Computed values

We ran r²SCAN on r²SCAN+rVV10 geometries on a C atom (bonded to H and 2 C, and to Rh of the surface; C-C 1.47 to 1.50 Å, C-surface Rh 2.09 Å) of intact adsorbed Ru(EtCp)2 on clean Rh(111) (coverage 1.01 × 10¹⁴ cm⁻²) (remark: partly dissociated, with a bond stretched by over 18%) and found that its C Bader charge (ground state) is -0.07 e, its final-state Bader charge of C, including the core-hole charge is -1.07 e and its ΔN_Bader of the adsorbate (core-hole state minus ground state, overestimates charge transfer) is 0.92.
When dissociative electron capture by gaseous FeBr(CO)2 to give Fe(CO)2⁻ and atomic bromine is calculated with CCSD(T)//ωB97X-D3(BJ) (remark: not checked against measurements; a ground state's spin is unsure), the thermochemical reaction threshold ΔE(0 K) is 2.60 eV.
We ran CCSD(T)//ωB97X-D3(BJ) on the gas-phase ion-pair formation e⁻ + MoMe(CO) → MoMe⁻ + CO⁺ + e⁻ (remark: not checked against measurements) and found that its thermochemical reaction threshold ΔE(0 K) is 14.29 eV.
When polar orthorhombic (Pca21) Hf0.5Zr0.5O2 ((101) film at -3% biaxial strain, one quasi-random Hf16Zr16O64 cell) is calculated with r²SCAN+rVV10, the mass density is 8.558 g/cm³ and the ω_eff of the polar phonons is 327 cm-1.
We ran r²SCAN on r²SCAN+rVV10 geometries on the reaction Si-O + H2O → Si-OH + H-O of one molecule with one Si-O bond in amorphous Si40O40N18C10H14 cell representing SiOCN with 11 at.% H (single site chosen for low product energy, bond length: 1.67 Å, attacked Si coordination: 3 O + 1 C, leaving O coordination: 2 Si, bond angle at that O: 172°) (remark: not checked against measurements; the glass is a bond-switching model) and found that its energy of the pre-reaction complex relative to the gas-phase molecule and the bare glass is -0.43 eV.
We ran r²SCAN with semicore states on a Ga atom (bonded to 4 O at 1.82 to 1.89 Å) (the lower in coupling of 2 such) in amorphous InGaZnO4 of low density (4.75 g/cm³) (defect-free, quenched sample 5) (remark: such values missed their lab check; a learned potential made the glass) and found that its C_Q(⁷¹Ga) is 15.8 MHz.
When sulfur incorporated on the oxygen sublattice in ordered Hf0.5Zr0.5O2 in Pc (alloy with ordered site occupancies, energetically preferred defect structure taken separately for each charge) is calculated with HSE (remark: the supercell may bias an open shell's anisotropy; its two charges lie on unlike sites or axes; not checked against measurements), the defect level E(0/-1) − Ev, hydrostatic strain with ΔV/V₀ = -1.5% is 5.404 eV, the defect level E(0/-1) − Ev, hydrostatic strain with ΔV/V₀ = +1.5% is 5.309 eV, the Fermi level above EV at which the stable charge state changes between 0 and -1, with -2% biaxial strain in the (001) plane is 5.343 eV, the Fermi level above EV at which the stable charge state changes between 0 and -1, with +2% biaxial strain in the (001) plane is 5.353 eV, the ε(0/-1) − E_VBM under [100] uniaxial stress at -1% strain is 5.324 eV and the ε(0/-1) − E_VBM under [100] uniaxial stress at +1% strain is 5.380 eV.
When the reaction SiH3(NiPr2) → SiH2(NiPr2)* + H* (SiH3(NiPr2) = (diisopropylamino)silane) at a full inhibitor layer of butanethiol (bound by BuSH → C4H9* + S* + ½ H2; 2.7 per nm²), less one molecule per cell, on clean W(110) (10 Pa gas pressure, 1.48 nm² cell) is calculated with transition-state theory on r²SCAN+rVV10 (remark: not checked against measurements; assumes that the H is carried off; from a constrained structure, not a true saddle; with estimated vibrations), the log10 of the net turnover frequency in s⁻¹ at 150 °C, neglecting competing reactions is 4.3, the log10 of the net turnover frequency in s⁻¹ at 250 °C, neglecting competing reactions is 4.3 and the log10 of the net turnover frequency in s⁻¹ at 350 °C, neglecting competing reactions is 4.3.
We ran PBE0-D3(BJ)//ωB97X-D3(BJ) on the gas-phase ion-pair formation e⁻ + MnI(CO)2 → MnI(CO)⁻ + CO⁺ + e⁻ (remark: not checked against measurements) and found that its thermochemical reaction threshold ΔE(0 K) is 13.38 eV.
We ran r²SCAN+rVV10//rev-vdW-DF2 on the reaction Cu(iPr-amd)* → Cu* + iPr-amd* on Al-terminated θ-CuAl2(001) precovered with 15.9 Al per nm² (1.83 nm² cell, iPr-amd: N,N'-diisopropylacetamidinate) (remark: the same calculation in rev-vdW-DF2 missed its lab check on clean surfaces' barriers; the barrier may be too high, as the path starts above the reactants' lowest state; the saddle has no imaginary mode on a rigid slab) and found that its ETS − EIS, with the adsorbed reactant as initial state is 0.46 eV, its ETS relative to the gas-phase reactant is -4.72 eV and its ΔETS relative to the clean surface (gas-phase reference for both) is -0.78 eV.
We ran DFT-LDA on rutile TiO2 with 2 Y for Ti and 1 O vacancy in 8 formula units (lowest arrangement found, (101) film clamped to the lattice of IrO2, space group P1, the ideal rutile cell's axes) (remark: the same calculation in PBEsol on the r2SCAN+rVV10 structure missed its lab check; the rutile cell is partly reconstructed) and found that its ε∞,aa is 5.79, its high-frequency dielectric constant along b is 5.73 and its cc component of the high-frequency dielectric tensor ε∞ is 6.13.
We ran HSE06 on r²SCAN geometries on an H atom (of a hydroxyl; nearest O at 1.000 and 1.75 Å; its O has Ga at 2.01 Å (which has 5 O), Zn at 2.05 Å (5 O), Ga at 2.14 Å (5 O)) at interstitial H (charge -1; as a hydroxyl; nearest metals Zn at 2.5 Å, Ga at 2.5 Å, Ga at 2.6 Å, Ga at 2.8 Å and Ga at 3.2 Å) in amorphous In-Ga-Zn oxide (In:Ga:Zn = 2:3:1) (remark: such values missed their lab check, which had only other elements; a learned potential made the glass; metals trap two of the electrons, and in HSE06 such forms are almost never as stable as charge +1) and found that its ²H NMR quadrupolar coupling parameter C_Q is 0.194 MHz and its asymmetry parameter η of the electric field gradient tensor is 0.03.